Ga4P3As (R3m), Cd substituting for Ga (site 6 of 8), 1 in every 24 substituted | HSE06 | calculated widest band gap in the vicinity of the Fermi level: 1.935 eV | calculated HOMO-LUMO gap: 0.000 eV; vs observed: GaP0.75As0.25 (alloy, F-43m): band gap = 2.12 eV (300 K, indirect, single-crystal epitaxial film, optical measurement)